1. C2H3AuClN (P21/m), at 0.5 GPa: r2SCAN+D3(BJ) reciprocal of the direction-averaged inverse hole effective mass 2.612 m0
2. hexagonal Hf6PtAl2 (P-62m, #189), under uniaxial strain of +0.8% in the [1-100] direction: r²SCAN mean lateral strain ε_lat -0.245 %
3. trigonal VWS3Se (P3m1, #156): r2SCAN+D3(BJ) unit cell dimension a 3.204 Å, lattice constant c 24.70 Å, density ρ 6.200 g/cm3, average nearest-neighbor distance 2.402 Å, shortest S–neighbor distance in the first coordination shell 2.361 Å, longest S–neighbour distance in the first coordination sphere 2.404 Å
4. C12H10Cl2CdN2O4 (P-1): vdW-DF3-opt2 (remark: doubtful) reciprocal of the direction-averaged inverse hole effective mass 1.728 m0
5. monoclinic C4H4O2 (P2_1, #4), +3% isotropic strain within the (001) plane: LDA calculated smallest valence-to-conduction band gap at the same k-point 3.463 eV
6. triclinic C2H8ClNOGe (P-1, #2), under an applied pressure of 1.5 GPa: HSE06+BSE binding energy E_b of the lowest-energy direct exciton 1.229 eV, energy of the lowest optically active exciton 4.379 eV, 589 nm refractive index with excitonic contributions included 1.791
7. orthorhombic NbFeNi (Pma2, #28): PBEsol compression modulus 230 GPa
8. hexagonal PuIr3B2 (P6/mmm, #191), +2.4% biaxial strain in (0001), no Poisson relaxation: PBEsol net magnetic moment μ 0.87 μB per atom
9. BaMg2AgSi (I4mm), +3% biaxial strain in the (001) plane: PBEsol (remark: doubtful: the average over energy may be far from the value at the Fermi level itself, and can even change the other way) near-Fermi-level density of states (DOS, window half-width ≈ 0.2 eV) 0.451 states/eV per atom
10. tetragonal NiZnAs (P4/nmm, #129): PET-OMat-S (machine-learned potential) E_f -0.22 eV per atom
11. monoclinic MgAl (C2/m, #12): PET-OMat-S (machine-learned potential) E_f 0.02 eV per atom
12. monoclinic Ti2NiAs (P2_1/m, #11): r²SCAN mean radius of the first coordination shell around the titanium site 2.749 Å
13. orthorhombic ordered GaP0.875As0.125 (Fmm2, #42): MGGAC (remark: doubtful) m_e* 0.39 m0
14. tetragonal WCo2Cu (I4/mmm, #139), under an applied pressure of 5 GPa: PBEsol cell volume per atom 11.4 Å³ per atom
15. tetragonal HgTa2O6 (P4_2/mnm, #136): MACE-MPA-0 (machine-learned potential) cell volume per atom 13.2 Å³ per atom
16. Ce2CuRuSi2 (P-4m2), +0.75% biaxial strain in the (001) plane: PBEsol cell volume per atom 18.6 Å³ per atom